First-principles data

Ti on Hf's site in HfZrO4 in Cmmm was studied in DFT-r2SCAN, where its distance from the Ti atom to its nearest neighbour, O (charge -2) equals 2.12 Å and its displacement of the Ti atom from the lattice site (charge -2) equals 0.00 Å.